r2SCAN gives SrTcF₆ (space group R3̄) an average electron effective mass of 7.80 m_e. r²SCAN+rVV10 predicts that K₃InSb₂ (space group Ibam) has an average electron effective mass of 0.64 m_e. r²SCAN+rVV10 gives AuAsSe (space group P2₁/c) an average electron effective mass of 0.20 m_e. r²SCAN+rVV10 predicts that NaSnN (space group P63mc) has an average electron effective mass of 0.23 m_e. r2SCAN gives SrCu₂Se₂ (space group P3̄m1) an average electron effective mass of 0.15 m_e. r²SCAN+rVV10 predicts that Rb₃Tl₂InCl₆ (space group C2/m) has an average electron effective mass of 0.51 m_e. r²SCAN+rVV10 predicts that BaCuCmTe₃ (space group Cmcm) has an average electron effective mass of 0.49 m_e. r2SCAN gives KHC₃O₂ (space group P2₁/c) an average electron effective mass of 11.00 m_e.